Computed values

According to optB88-vdW, monoclinic SnPtS₄ (C2/m) has a hole mass (harmonic mean over directions) of 0.537 m_e.
At the r2SCAN+rVV10 level, MoSeS (C2/m) (+2% biaxial strain in the (100) plane, other dimensions held) shows a hole mass (harmonic mean over directions) of 0.758 m_e.
In experiments on SiC (6H, P63mc), the hole mass is 1 m_e (p-type, Hall measurements). According to GFN1-xTB (tight binding), 24R-SiC has a hole mass (harmonic mean over directions) of 0.881 m_e.
According to r2SCAN+D3(BJ), monoclinic W₂Mo₂SSe₇ (Pm) (+4.5% biaxial strain in the (001) plane, other dimensions held) has a hole mass (harmonic mean over directions) of 0.729 m_e, an energy relative to the unstrained cell of 56.75 meV/atom and a mean in-plane stress, positive in tension of 9.308 GPa.
According to r2SCAN, hexagonal Ge₃Hf₃N₈ (P6̄) (-3% biaxial strain in the (0001) plane) has a hole mass (harmonic mean over directions) of 1.626 m_e and a mean in-plane stress, positive in tension of -7.370 GPa.
According to r2SCAN, rhombohedral BiFe₂AlO₆ (R3) has a hole mass (harmonic mean over directions) of 1.382 m_e and a largest spin moment on one atom of 3.969 μB.
At the rev-vdW-DF2 level, monoclinic SnGe₃S₂Se₂ (Pm) (+2.4% uniaxial strain along [010], other dimensions held) shows a hole mass (harmonic mean over directions) of 0.665 m_e, an energy relative to the unstrained cell of 3.154 meV/atom and a uniaxial stress, positive in tension of 1.883 GPa.
According to LDA, SnHf3O8 (P3m1) (+1.6% biaxial strain in the (0001) plane) (remark: doubtful) has a hole mass (harmonic mean over directions) of 1.711 m_e and an energy relative to the unstrained cell of 3.879 meV/atom.
According to mBJ, Sr2HfTiO6 (Fm-3m) (+2.4% biaxial strain in the (001) plane) has a hole mass (harmonic mean over directions) of 1.536 m_e.
At the PBEsol level, defect chalcopyrite HgGa₂Se₄ shows a hole mass (harmonic mean over directions) of 0.210 m_e.
At the optB88-vdW level, hexagonal WMoTe₄ (P6̄m2) (+1.5% biaxial strain in the (0001) plane, other dimensions held) shows a hole mass (harmonic mean over directions) of 1.214 m_e, an energy relative to the unstrained cell of 5.604 meV/atom and a mean in-plane stress, positive in tension of 2.136 GPa.
According to PBE, tetragonal Li₅FBr₄ (I4/mmm) has a hole mass (harmonic mean over directions) of 1.152 m_e.
At the PBE level, trigonal Rb₄TiPtBr₁₂ (P3̄m1) (remark: doubtful) shows a hole mass (harmonic mean over directions) of 2.806 m_e.
At the r2SCAN+D3(BJ) level, monoclinic Mg₃Al₂SnO₈ (Cm) (remark: doubtful) shows a hole mass (harmonic mean over directions) of 3.091 m_e.
At the PBEsol level, monoclinic In₂Sc₃Al₃N₈ (Pm) (on the lattice of In2Ga3Al3N8) shows a hole mass (harmonic mean over directions) of 0.661 m_e.
According to PBEsol, In3Al4P3As4 (R3m) (-0.8% biaxial strain in the (0001) plane) has a hole mass (harmonic mean over directions) of 0.233 m_e, an energy relative to the unstrained cell of 1.450 meV/atom and a mean in-plane stress, positive in tension of -1.204 GPa.
According to PBE, monoclinic CdMg₃O₄ (Cm) (remark: doubtful) has a hole mass (harmonic mean over directions) of 2.342 m_e.
According to PBE+D4, tetragonal AuCuBr₂ (P4̄m2) (remark: doubtful: the gap is so narrow that the bands may be inverted) has a hole mass (harmonic mean over directions) of 0.410 m_e.
According to PBE+D3, orthorhombic In₂Al₃AsSb₄ (Imm2) (on the lattice of Ga2Al3AsSb4) has a hole mass (harmonic mean over directions) of 0.144 m_e.
At the rev-vdW-DF2 level, WMo3Te8 (Pmm2) (remark: doubtful) shows a hole mass (harmonic mean over directions) of 1.519 m_e.
At the PBEsol level, monoclinic InGaO₃ (+1.6% biaxial strain in the (001) plane) (remark: doubtful) shows a hole mass (harmonic mean over directions) of 1.902 m_e.
At the r2SCAN level, rhombohedral ScAlO₃ (R3c) shows a hole mass (harmonic mean over directions) of 1.129 m_e.
At the PBE level, orthorhombic Y₂TaNbO₈ (C222) (+2.4% uniaxial strain along [001]) (remark: doubtful) shows a hole mass (harmonic mean over directions) of 2.876 m_e.
At the PBE level, monoclinic YGaAl₄N₆ (Cm) (+1% biaxial strain in the (001) plane) (remark: doubtful) shows a hole mass (harmonic mean over directions) of 2.132 m_e.